1. monolayer WS2 with an adsorbed Zn_5 cluster, minimum-energy piled-up or vertical arrangement: r2SCAN+rVV10 minimum Zn-Zn interatomic distance in the cluster 2.55 Å, nearest-neighbor distance to a surface S atom 3.12 Å, sum of the Bader charges of the cluster atoms 0.27 e, net Hirshfeld spin moment of the cluster 0.0 μ_B, adhesion energy from a single-point free-cluster reference at the supported geometry (positive if bound) 0.76 eV
2. Zn_5 cluster adsorbed on Cu(111), most stable isomer lying flat on the surface: r2SCAN+rVV10 minimum Zn-Zn interatomic distance in the cluster 2.57 Å, nearest-neighbor distance to a surface Cu atom 2.41 Å, sum of the Bader charges of the cluster atoms 0.54 e, net Hirshfeld spin moment of the cluster 0.0 μ_B, adhesion energy from a single-point free-cluster reference at the supported geometry (positive if bound) 7.30 eV
3. monolayer MoSe2 with an adsorbed Zn_6 cluster, most stable isomer lying flat on the surface: r2SCAN+rVV10 minimum Zn-Zn interatomic distance in the cluster 2.53 Å, nearest-neighbor distance to a surface Se atom 2.99 Å, sum of the Bader charges of the cluster atoms 0.48 e, net Hirshfeld spin moment of the cluster 0.0 μ_B, adhesion energy from a single-point free-cluster reference at the supported geometry (positive if bound) 2.00 eV
4. a 6-atom Zn cluster on bare NiAl(110), lowest heaped or upright form: r2SCAN+rVV10 minimum Zn-Zn interatomic distance in the cluster 2.51 Å, nearest-neighbor distance to a surface Ni atom 2.42 Å, sum of the Bader charges of the cluster atoms -0.19 e, net Hirshfeld spin moment of the cluster 0.0 μ_B, adhesion energy from a single-point free-cluster reference at the supported geometry (positive if bound) 8.49 eV
5. Zn_5 cluster on α-cristobalite SiO2(101) with 4.9 single silanols per nm², minimum-energy piled-up or vertical arrangement: r2SCAN+rVV10 minimum Zn-Zn interatomic distance in the cluster 2.47 Å, nearest-neighbor distance to a surface O atom 2.19 Å, sum of the Bader charges of the cluster atoms 0.11 e, net Hirshfeld spin moment of the cluster 0.0 μ_B, adhesion energy from a single-point free-cluster reference at the supported geometry (positive if bound) 0.74 eV
6. Zn_4/TiC(100) (clean surface), most stable isomer lying flat on the surface: r2SCAN+rVV10 minimum Zn-Zn interatomic distance in the cluster 2.46 Å, nearest-neighbor distance to a surface C atom 2.05 Å, sum of the Bader charges of the cluster atoms 0.64 e, net Hirshfeld spin moment of the cluster 0.0 μ_B, adhesion energy from a single-point free-cluster reference at the supported geometry (positive if bound) 4.69 eV
7. a 6-atom Zn cluster on bare Si(100), with buckled dimers (p(2×2)), lowest heaped or upright form: r2SCAN+rVV10 minimum Zn-Zn interatomic distance in the cluster 2.53 Å, nearest-neighbor distance to a surface Si atom 2.37 Å, sum of the Bader charges of the cluster atoms 0.80 e, net Hirshfeld spin moment of the cluster 0.0 μ_B, adhesion energy from a single-point free-cluster reference at the supported geometry (positive if bound) 7.73 eV